Computed values

HSE06+D3(BJ) run on Sn2SiS3Se3 (P3m1) finished: elastic tensor component C13 = 14.79 GPa, elastic tensor component C33 = 42.21 GPa, elastic tensor component C44 = 14.01 GPa, Voigt-Reuss-Hill Poisson ratio ν_VRH = 0.240